When Ti$_{2}$TaNbAl$_{10}$Hg$_{2}$ (Pmm2) (distant pair) is calculated with r2SCAN meta-GGA, the shortest Hg–Hg distance is 6.794 Å.